First-principles data

Within HSE06, a Ga dangling bond (backed by two As and one O) near the interface of Al2O3 on cation-terminated In0.5Ga0.5As(001) (0.5 Å into the In0.5Ga0.5As from interface 1, the upper cation-terminated (001) face of In0.5Ga0.5As against Al2O3, total charge 0, reaction: among the atoms of Ga• + NH3, a step that breaks N-H and forms Ga-H and Al-O) (remark: one path at one site in one model; an end point may not be fully relaxed; not checked against measurements) is found to have an E_IS relative to neutral DB + NH3(g) of -0.22 eV.